| compound | space group | system | method | theoretical VBM–CBM gap [eV] |
|---|---|---|---|---|
| BeIn2SnAs2P2 | C2 | at 3 GPa | HISS+SOC | 1.76 |
| tetragonal Cu4 S4 Zr1 | I-42m | +1.6% biaxial strain in the (110) plane | HSE06 | 2.86 |
| rhombohedral Ag1 C1 La2 | R-3m | - | HISS | 0.00 |
| trigonal Nb2 S8 W1 Zr1 | P3m1 | - | HSE06+D3(BJ) | 0.00 |
| orthorhombic N2 O3 Zr3 | Cmcm | - | B3PW91 | 4.39 |
| monoclinic Ba1 Cl3 S3 Sr2 Tl3 | Cm | -1% biaxial strain in the (001) plane | HSE06 | 3.53 |
| tetragonal Mg2 N2 Zn1 | I4/mmm | - | HISS+SOC | 1.72 |
| tetragonal Al2 La1 Sb1 | P4/mmm | - | vdW-DF-C09 | 0.00 |
| Mg2Hg2Se3Te | P3m1 | - | N12-SX | 0.80 |
| orthorhombic Al2 B3 N5 | Imm2 | - | TM | 3.04 |
| hexagonal As1 Pd1 Ti1 | P-62m | - | r2SCAN+SOC | 0.00 |
| orthorhombic Ag3 Au3 Hf1 Zn3 Zr2 | Imm2 | - | r²SCAN | 0.00 |